Calculated properties

1. orthorhombic YRhGe₂ (space group Immm, orthorhombic): derived from r²SCAN and from the RPA on formation and cohesion (on r²SCAN's orbitals) random-phase approximation energy of formation relative to the DFT value 0.026 eV atom⁻¹